DFT results

| crystal | system | theory | remark | result |
|---|---|---|---|---|
| amorphous Al2O3 with 7.2 OH per 100 Å² of surface | reaction O-H* + Ru(EtCp)2 → O-Ru(EtCp)* + EtCpH (Ru(EtCp)2 = bis(ethylcyclopentadienyl)ruthenium) at a full inhibitor layer of acetic acid (bound by AcOH + OH* → C2H3O2* + H2O; 5.4 per nm²), less one molecule per cell,, supercell area of 1.11 nm² | rev-vdW-DF2//r2SCAN+rVV10 | not checked against measurements; from a constrained structure, not a true saddle; one patch of a glass that a learned potential made; the reference layer relaxed to a lower form; the slab has a lower form | ΔETS (vs. separated reactants) 1.90 eV; Ea from the adsorbed state 2.70 eV; change in transition-state energy on inhibition, inhibited minus uninhibited, most favourable site on each surface 0.96 eV |
| amorphous Si3N4 with surface densities of 4.3 NH2 and 4.3 NH per nm² | reaction N-H* + Ru(tmm)(CO)3 → N-Ru(CO)3(tmm·H)* (Ru(tmm)(CO)3 = tricarbonyl(trimethylenemethane)ruthenium) at a full inhibitor layer of hexafluoroacetylacetone (enol) (bound by Hhfac + NH2* → C5HO2F6* + NH3; 1.7 per nm²), less one molecule per cell,, supercell area of 1.16 nm² | ωB97M-V//r2SCAN+rVV10 | not checked against measurements; its edge-sharing tetrahedra may be unusually reactive; one patch of a glass that a learned potential made; the slab has a lower form | ΔETS (vs. separated reactants) 0.59 eV; Ea from the adsorbed state 1.42 eV; change in transition-state energy on inhibition, inhibited minus uninhibited, most favourable site on each surface 0.04 eV; reaction energy to the adsorbed products, relative to the separated reactants -0.45 eV |
| clean W(110) surface | reaction [S]* + AlCl3 → Cl* + [S]AlCl2* at a full inhibitor layer of butanethiol (bound by BuSH → C4H9* + S* + ½ H2; 2.7 per nm²), supercell area of 1.48 nm² | rev-vdW-DF2//r2SCAN+rVV10 | not checked against measurements; an unconfirmed saddle | ΔETS (vs. separated reactants) -0.23 eV; Ea from the adsorbed state 1.47 eV |
| Cu2O(100) with bridging OH at an areal density of 5.6/nm², standing in for copper's native oxide | reaction Ru(EtCp)2 → C14H17Ru* + H* (by C-H scission, and then H2O leaves to the gas; Ru(EtCp)2 = bis(ethylcyclopentadienyl)ruthenium) at a full inhibitor layer of (dimethylamino)trimethylsilane (bound by SiMe3(NMe2) + H* → SiC3H9* + C2H7N; 2.8 per nm²), less one molecule per cell,, supercell area of 1.43 nm² | HSE06-D3(BJ)//r2SCAN+rVV10 | not checked against measurements; from a constrained structure, not a true saddle; the highest top is that of the by-product's leaving; the true top may be higher | ΔETS (vs. separated reactants) 1.02 eV; Ea from the adsorbed state 1.99 eV; energy of an earlier top, at which the bonds change (relative to the separated reactants) 0.68 eV |